{"formula": "cubic MgZnGa4O8", "sg": "No. 216", "xc": "GFN1-xTB (tight binding)", "volume [Å³ per atom]": 11}
{"formula": "trigonal ZrSn2O6", "sg": "No. 162", "xc": "LDA", "bulk modulus [GPa]": 207}
{"formula": "tetragonal CdSiN2", "sg": "No. 122", "xc": "r2SCAN", "static dielectric constant": 11}
{"formula": "tetragonal Sc2SbSe", "sg": "No. 123", "xc": "r2SCAN", "density [g/cm³]": 5.230, "mean distance to the nearest neighbour [Å]": 2.844, "lattice constant a [Å]": 4.028, "lattice constant c [Å]": 5.688, "mean distance from the Sc site to its 6 nearest neighbours [Å]": 2.847}
{"formula": "MgCdSe2", "sg": "Cm", "xc": "r2SCAN", "highest zone-centre vibration of the computed cell [cm⁻¹]": 292.9, "energy of mixing from CdSe and MgSe in the F-43m structure [meV/atom]": 1.216}
{"formula": "cubic Nb6PdPt", "sg": "No. 200", "xc": "OFR2", "volume [Å³ per atom]": 17}
{"formula": "monoclinic Al4S4TeSe", "sg": "No. 8", "case": "biaxially strained by -1.5% in the (100) plane", "xc": "r2SCAN+D3(BJ)", "energy relative to the unstrained cell [meV/atom]": 5.055, "mean in-plane stress, positive in tension [GPa]": -2.420}
{"formula": "La2Rh3Zn", "sg": "R-3m", "xc": "PBEsol", "lowest optical phonon at the zone centre (negative if imaginary) [cm⁻¹]": 77.28, "resistivity from phonons at 300 K (in the basal plane) [μΩ cm]": 42.02, "resistivity from phonons at 300 K (along c) [μΩ cm]": 29.18, "electron-phonon coupling constant λ": 0.527, "electrons' mean free path at 300 K [nm]": 4.561}
{"formula": "trigonal BaLaPd2P2", "sg": "No. 164", "xc": "vdW-DF3-opt2", "formation energy [eV per atom]": -1.2}
{"formula": "RbCaSbBr6", "sg": "P312", "xc": "optB86b-vdW", "remark": "doubtful", "hole mass (harmonic mean over directions) [m_e]": 3.302}
{"formula": "tetragonal LaAgMg3In2", "sg": "No. 115", "xc": "PBEsol+D3(BJ)", "density of states within about 0.4 eV of the Fermi level [states/eV per atom]": 0.467, "energy of mixing from LaAgIn5 and LaAgMg5 in the P4/mmm structure [meV/atom]": -96.63}
{"formula": "rhombohedral Co3IrGeSi3", "sg": "No. 146", "xc": "PBEsol", "volume [Å³ per atom]": 12}